Simulation summary

crystal & system & theory & remark & result \\
\hline
pristine NiAl(110) & Si atom (bonded to H and N, and to 2 Ni of the surface) of intact adsorbed SiH3(NMe2), coverage 1.08 per nm² & RPBE ΔSCF on r2SCAN+rVV10 geometries & not checked against measurements & core-level Si 2p3/2 binding-energy shift (relative to Si bonded to 3 H and N in gaseous SiH3(NMe2), after adding the adsorbate-free surface's work function) -1.35 eV \\
amorphous InGaZnO$_{4}$ quenched at 270 K/ps & H atom (neighbours Ga at 1.61 Å (which has 3 O), Zn at 2.02 Å (3 O); nearest O at 2.62 and 2.65 Å) at an O vacancy holding two H (charge 0; as two H on metals; the missing O was bonded to 2 Ga and 1 Zn; nearest metals Zn at 1.8 Å, Ga at 2.0 Å, Ga at 2.2 Å, In at 3.6 Å and Zn at 3.7 Å) & r2SCAN & such values missed their lab check, which had only other elements; a learned potential made the glass; includes a lasting rearrangement of the glass & ²H quadrupole coupling C_Q (eQV_zz/h) 0.073 MHz; quadrupolar asymmetry parameter η$_{Q}$ 0.07 \\